Calculations on a (111)-oriented surface of NiAs2 (Fm-3m) (slab thickness = 6.7 Å) with PW91 yield an E_vac − EF of 4.56 eV.
With GGA-PBEsol, we obtain for a (11-20)-oriented surface of delta1-MoN (slab thickness = 10.0 Å) an E_vac − EF of 4.36 eV. Experiment gives MoN (phase not stated) a work function of 5.33 eV (capacitor top electrode material).
With GGA-PBE, we obtain for a (110)-oriented slab of AgCuNiSn (thickness ≈ 9 Å, Au substituted for the outermost Sn) an E_vac − EF of 4.63 eV.
Calculations on a (100)-oriented surface of ε-Cu3Sn (Pmmn) (slab thickness = 6.4 Å) with GGA-PBEsol yield an E_vac − EF of 4.69 eV.